First-principles data

The (110) surface of ZnGeN2 (space group I-42d) (6.4 Å film) was studied in HSEsol, where its calculated band gap equals 2.63 eV. Experiment gives ZnGeN2 (Pna21) a band gap of 3.4 eV (vapor-liquid-solid grown, photoluminescence).
Within v2-sregTM, a (100) slab of LaNi₂BiAs (space group P4/nmm) (8.8 Å thin film) is found to have a calculated band gap of 0.00 eV.
A sheet of Bi2S2Se (space group R-3m) (2 layers) was studied in LDA, where its calculated band gap equals 0.56 eV.
Within HSE06, InAlN2 (space group Pna21) is found to have a calculated band gap of 2.83 eV. In the lab, Al0.5In0.5N (alloy, wurtzite, P63mc) shows an optical gap of 2.56 eV (film, sputtered on sapphire, degenerate n-type 10^20-10^21 cm-3, Burstein-Moss shifted).
A (001) surface slab of LaRuIn₄ (thickness ≈ 15 Å, indices referred to the ordered cell) was studied in HSE06, where its calculated band gap equals 0.00 eV.
PbSe (space group P63/mmc) was studied in HSE12s, where its calculated band gap equals 0.38 eV. In experiments on PbSe (rocksalt, Fm-3m), the band gap is 0.26 eV (direct).
Within HSE06, the (11-20) surface of CsScMnBr6 (space group P312) (6.8 Å film) is found to have a calculated band gap of 4.38 eV.
Within HSE06, a (100) slab of Rh₃In (space group Pmmn) (6.8 Å thin film) is found to have a calculated band gap of 0.00 eV.
YAl₅N₆ (space group P2/m) was studied in HSE06, where its calculated band gap equals 3.13 eV.
Within HSE06+D3, a 2D sheet of AlB₃N₂P₂ (space group Cm) (layer count 2) is found to have a calculated band gap of 2.52 eV.
A 2D sheet of Bi₂STeI₂ (space group Pm) (layer count 2) was studied in rVV10, where its calculated band gap equals 1.02 eV.
CrIrGa₂ (space group Fm-3m) was studied in LDA, where its calculated band gap equals 0.00 eV.
BaPb2Te3 (space group C2/m) was studied in HSE06, where its calculated band gap equals 1.79 eV.
Rb₄OBr₂ (space group I4/mmm) was studied in vdW-DF3-opt1, where its calculated band gap equals 0.48 eV.
A (100) slab of KEuPdO₃ (space group C2/m) (6.3 Å thin film) was studied in HSE06, where its calculated band gap equals 1.75 eV.
A (0001) slab of VCo₃ (space group P6₃/mmc) (6.0 Å thin film) was studied in PBEsol (remark: doubtful), where its calculated band gap equals 0.00 eV.
A (001) slab of V₄Pd₅ (space group I4/mmm) (5.5 Å thin film) was studied in HISS, where its calculated band gap equals 0.00 eV.
A (100) slab of Co₂PdNi (space group I-4m2) (7.3 Å thin film) was studied in HSE06, where its calculated band gap equals 0.00 eV.
The (0001) surface of AgCu8 (space group R-3) (12.5 Å film) was studied in r2SCAN+SOC, where its calculated band gap equals 0.00 eV.
Within HSE06, a (11-20) surface slab of KYbS₂ (~8 Å thick, outermost K replaced by Cs) (remark: 4f levels left out) is found to have a calculated band gap of 3.34 eV.
Within r2SCAN, a (001) slab of Sn₂GeSi (space group P2₁/m) (film thickness: 14.0 Å, termination: H) is found to have a calculated band gap of 0.60 eV.
Within PBEsol, a (100) slab of Ti₃Pt₃Ge₂Si (space group Imm2) (4.2 Å thin film) is found to have a calculated band gap of 0.00 eV.
A (100) slab of B19 TiAu (space group Pmma) (13.8 Å thin film) was studied in HSE06, where its calculated band gap equals 0.00 eV.
Within HSE06, IrCo (space group I4₁/amd) is found to have a calculated band gap of 0.00 eV.
Within HSE06, CaAs (space group P-62m) is found to have a calculated band gap of 0.38 eV.
A (001) slab of In₂S₂Se (space group C2/c) (6.0 Å thin film) was studied in HSE06, where its calculated band gap equals 1.86 eV.
A (100) slab of V₂MoB₄ (space group Immm) (7.5 Å thin film) was studied in HSE06, where its calculated band gap equals 0.00 eV.
A (100) slab of orthorhombic CaPbO₃ (8.9 Å thin film) was studied in PBEsol, where its calculated band gap equals 0.68 eV.
Within HSE06, Rb2CuAuCl2Br4 (space group I4/mmm) is found to have a calculated band gap of 0.83 eV.
Within HSE06, a (100) slab of BaInP (space group Pnma) (11.4 Å thin film) is found to have a calculated band gap of 0.00 eV.
Within LDA, Ta4Nb4Co (space group I4/mmm) is found to have a calculated band gap of 0.00 eV.
Within PBEsol, a (10-10) slab of MgNi₂In (space group P6₃/mmc) (11.1 Å thin film) is found to have a calculated band gap of 0.00 eV.